potassium lithium cadmium selenide (KLiCdSe2) in I-4m2 by LDA (remark: doubtful: it includes the strain energy of another functional's geometry) -> formation energy -1.01 eV/atom
SiN2 in Pa-3 by DD-RSH-CAM -> theoretical smallest direct gap 8.287 eV
NaZnSeH in R-3m, +0.75% equibiaxial strain in (11-20) by rev-vdW-DF2 -> energy relative to the unstrained cell 0.277 meV/atom, mean in-plane stress, positive in tension 0.430 GPa
indium mononitride in F-43m, +2.4% axial strain in the [111] direction by r2SCAN -> lattice constant a 5.026 Å, density 6.744 g/cm³, mean distance to the nearest neighbour 2.173 Å, shortest distance from In to its first shell of neighbours 2.173 Å, longest distance from In to its first shell of neighbours 2.188 Å, mean transverse strain -0.566 %; vs lab value: unstrained InN (3C, F-43m): a = 4.98 Å (298 K); unstrained InN (cubic, F-43m): density 6.97 g/cm³ (X-ray)